Simulation summary

Calculations on Sb on Si's site next to interstitial Si in diamond cubic Si (Fd-3m) (charge 0, spin 1/2, about Cs symmetry, nucleus: Si with 4 Si at 2.33 to 2.40 Å, 3.21 Å from the atom with the most spin, mean of 2 alike) with PBEsol on HSE06 geometries (remark: the isotropic part lacks core polarization) yield an A_iso(²⁹Si) of -19.5 MHz and a ²⁹Si dipolar hyperfine coupling T (A∥ = a_iso + 2T) of -0.95 MHz.